Simulation summary

Task: estimate the r²SCAN+rVV10 result for an unsupported (1̄01) nanosheet comprising 8 cationic layers of m-HfO₂ (P21/c) (εxx = εyy = +1.5%, clean slab) (remark: not checked against measurements).
Answer: interlayer spacing between cation layers 1 and 2 (numbered from the surface, averaged over both faces) 1.684 Å, interlayer spacing between cation layers 2 and 3 (numbered from the surface, averaged over both faces) 1.823 Å, interlayer spacing between cation layers 3 and 4 (numbered from the surface, averaged over both faces) 1.968 Å and interlayer spacing between cation layers 4 and 5 (numbered from the surface, averaged over both faces) 1.857 Å

Task: estimate the r²SCAN+rVV10 result for a Pca2_1 Hf₀.₅Zr₀.₅O₂ (100) slab in vacuum (6 cation layers) (P ∥ c, alt. Hf/Zr planes, O swapped for NH on both sides, 1 per side per 26 Å²) (remark: not checked against measurements).
Answer: separation of cation layers 1 and 2 (layer 1 at the face with positive polarization charge) 2.623 Å, separation of cation layers 2 and 3 (layer 1 at the face with positive polarization charge) 2.644 Å, separation of cation layers 3 and 4 (layer 1 at the face with positive polarization charge) 2.640 Å, separation of cation layers 4 and 5 (layer 1 at the face with positive polarization charge) 2.644 Å and separation of cation layers 5 and 6 (layer 1 at the face with positive polarization charge) 2.637 Å

Q: What does r²SCAN+rVV10 give for a Pca2_1 ZrO₂ (110) slab in vacuum (8 cation layers) (polar c axis, -1.5% in-plane biaxial strain, unpassivated) (remark: not checked against measurements)?
A: The interlayer spacing between cation layers 1 and 2 (numbered from the surface, averaged over both faces) is 1.374 Å, the interlayer spacing between cation layers 2 and 3 (numbered from the surface, averaged over both faces) is 2.207 Å, the interlayer spacing between cation layers 3 and 4 (numbered from the surface, averaged over both faces) is 1.553 Å and the interlayer spacing between cation layers 4 and 5 (numbered from the surface, averaged over both faces) is 2.117 Å.